Simulation summary

We ran r2SCAN+rVV10 on the reaction [C6H6N]* + Hf(OiPr)4 → OiPr* + [C6H6N]Hf(OiPr)3 (Hf(OiPr)4 = tetraisopropoxohafnium) at a full inhibitor layer of aniline (bound by aniline + OH* → C6H6N* + H2O; 4.2 per nm²) on a-HfO2 slab with 6.7 surface OH per nm² (1.19 nm² periodic slab model) (remark: not checked against measurements; crowded by its periodic images; from a constrained structure, not a true saddle; one patch of a glass that a learned potential made) and found that its activation barrier (from the adsorbed state) is 1.62 eV.

When the reaction Mo(CO)6 → Mo(CO)5* + CO on OH-terminated α-cristobalite SiO2(101) (single silanols, 4.9 OH/nm²) (1.63 nm² periodic slab model) is calculated with rev-vdW-DF2//r2SCAN+rVV10 (remark: r2SCAN+rVV10 missed its lab check on barriers), the activation barrier (from the adsorbed state) is 1.33 eV and the transition-state energy (relative to the separated reactants) is 0.90 eV.

When the reaction C5H13O2Si* + H2O → C5H14O3Si + H* at a full inhibitor layer of trimethoxy(propyl)silane (bound by Si(nPr)(OMe)3 + H* → SiC5H13O2* + CH4O; 1.8 per nm²) on TiN(111) ending in a complete oxygen layer at the would-be nitrogen sites, with every third O atom bonded to H (1.62 nm² periodic slab model) is calculated with optB88-vdW//r2SCAN+rVV10 (remark: r2SCAN+rVV10 missed its lab check on layers' densities and losses; other bonds change too), the activation barrier (from the adsorbed state) is 2.56 eV, the transition-state energy (relative to the separated reactants) is 1.85 eV, the reaction energy (from the separated reactants to the adsorbed products) is -0.12 eV, the reaction energy (from the separated reactants to the separated products) is 1.47 eV and the desorption energy of the gaseous product is 1.59 eV.